Computed values

beta-Si3N4, interstitial Rh atom (Rh_i), minimum-energy configuration at every charge state | HSE (remark: the supercell may bias an open shell's anisotropy; it may have changed its form; not checked against measurements) | thermodynamic transition level (0/-1) relative to the valence band maximum, uniaxial stress along [100] giving -1% strain, energetically preferred orientation: 3.871 eV